Simulation summary

Calculations on Cd$_2$SrCl$_6$ (C2/m, No. 12) with PBEsol (remark: doubtful) yield a direction-averaged hole mass m$_h$ (harmonic mean) of 2.197 m₀.

Calculations on BiAs$_5$Se$_6$Te$_3$ (P3m1, No. 156) with r2SCAN+D3(BJ) yield a direction-averaged hole mass m$_h$ (harmonic mean) of 0.337 m₀.